Simulation summary

According to RPA+rSE@PBEsol//r2SCAN+rVV10, acetylacetone (enol) adsorbed on bare α-quartz SiO2(0001), closed by siloxane bridges (molecular adsorbate, areal density 0.70 nm⁻²) (remark: not checked against measurements) has an adsorption energy (negative if bound) of -0.44 eV. According to RPBE-D3//r2SCAN+rVV10, Ru(EtCp)2 adsorbed on amorphous HfO2 with 6.7 OH per nm² (molecular adsorbate, areal density 0.84 nm⁻²) (remark: not checked against measurements; one small patch, and a learned potential made the glass) has an adsorption energy (negative if bound) of -1.44 eV. According to rev-vdW-DF2//r2SCAN+rVV10, MeOH adsorbed on amorphous Si3N4 with 4.3 NH2 and 4.3 NH per nm² (coverage 0.86 per nm², intact) (remark: not checked against measurements; one small patch, and a learned potential made the glass; the surface is metastable, as it has a lower form) has an adsorption energy (negative if bound) of -0.73 eV. At the rev-vdW-DF2//r2SCAN+rVV10 level, CH2(ads) on bare α-phase Al2O3(0001) (molecular adsorbate, areal density 0.73 nm⁻²) (remark: not checked against measurements) shows an adsorption energy (negative if bound) of -3.05 eV. According to r2SCAN+rVV10, SiMe3(OH) adsorbed on a free monolayer of MoS2 (coverage 0.72 per nm², intact) (remark: not checked against measurements) has an adsorption energy (negative if bound) of -0.37 eV. According to RPBE-D3//r2SCAN+rVV10, Sn(NMe2)4 adsorbed on fluorinated monoclinic ZrO2(-111), with 18.0 F per nm² (coverage 0.75 per nm², intact) (remark: not checked against measurements; the surface is metastable, as it has a lower form; a bond of the surface opens) has an adsorption energy (negative if bound) of -2.38 eV. At the RPBE//rev-vdW-DF2 level, AlF3 on the (321) surface of molybdenum (remark: the same calculation in rev-vdW-DF2 missed its lab check) shows an adsorption energy (negative if bound) of -1.95 eV and a formation energy (against Al(s), HF(g) and H2(g)) of -5.46 eV. At the HSE06-D3//r2SCAN+rVV10 level, AlCl3 on 1 ML CH3-capped Si(111) (one CH3 atop each top Si) (molecular adsorbate, areal density 0.87 nm⁻²) (remark: not checked against measurements; counts from the monomer, though the vapour can be largely dimers) shows an adsorption energy (negative if bound) of -0.68 eV. According to rev-vdW-DF2, Ru(chd)(CO)3 adsorbed on Ru(10-15) (chd: 1,3-cyclohexadiene) (remark: this method missed its lab check; some starts fell apart, so it may be short-lived) has an adsorption energy (negative if bound) of -4.08 eV and a formation energy (against Ru(s), CH4(g), H2O(g) and H2(g)) of 7.94 eV. At the RPBE-D3//r2SCAN+rVV10 level, the Cl atom adsorbed on a clean rutile TiO2(110) slab (surface coverage 0.87 /nm²) (remark: not checked against measurements; a self-trapped state could be lower; the gap nearly closes, so it's sensitive to the cell and method; depends on the slab's thickness; a bond of the surface opens) shows an adsorption energy (negative if bound) of -0.98 eV and an adsorption energy (against half a free Cl2 molecule) of 0.31 eV. According to rev-vdW-DF2, COS/(2×2)-O/Ir(111) with a quarter monolayer of fcc-site O (molecular adsorbate, areal density 0.98 nm⁻²) (remark: not checked against measurements; at best metastable, as a reacted form is lower in r2SCAN+rVV10) has an adsorption energy (negative if bound) of -0.99 eV. According to RPBE-D3//r2SCAN+rVV10, NH3 on GaN(10-10) with every top Ga capped by one OH and every top N capped by one H (molecular adsorbate, areal density 1.01 nm⁻²) (remark: not checked against measurements) has an adsorption energy (negative if bound) of -0.49 eV. According to r2SCAN+rVV10//rev-vdW-DF2, adsorbed SiI2 on Si-terminated Mo5Si3(110) (remark: the same calculation in rev-vdW-DF2 missed its lab check) has an adsorption energy (negative if bound) of -3.13 eV and a formation energy (against HI(g), SiH4(g) and H2(g)) of -2.94 eV. According to vdW-DF2, WCp2H2 adsorbed on bare Cu(111) (molecular adsorbate, areal density 1.14 nm⁻²) (remark: the same calculation in r2SCAN+rVV10 missed its lab check) has an adsorption energy (negative if bound) of -0.75 eV. According to r2SCAN+rVV10, Hf(NEtMe)4 adsorbed on bare C54-TiSi2(001) (coverage 0.64 per nm², intact) (remark: not checked against measurements; the thin slab distorts; the surface is metastable, as it has a lower form) has an adsorption energy (negative if bound) of -2.94 eV. According to RPBE-D3//r2SCAN+rVV10, AlEt3 adsorbed on a free monolayer of WSe2 (molecular adsorbate, areal density 0.66 nm⁻²) (remark: not checked against measurements; counts from the monomer, though the vapour can be largely dimers) has an adsorption energy (negative if bound) of -0.89 eV.